Simulation summary

Crystal  Case  Theory  Remark  net energy change of the relaxed slab plus any departed species at rest, relative to the pristine slab and the free projectile [eV]
(100) surface of silicon, initially bare with p(2×2) buckled dimers, after addition of 10.2 chlorine atoms per square nanometer  one impact of a neutral 50 eV Ar atom, perpendicular impact 0.1 Å from the topmost atom (Cl), trajectory 0.10 Å from Cl at +1.0 Å relative to the top and 1.68 Å from Si at the top, substrate T = 0 K  r²SCAN  not checked against measurements; not converged with the k-mesh; a longer run might end differently; one trajectory, not a mean  7.22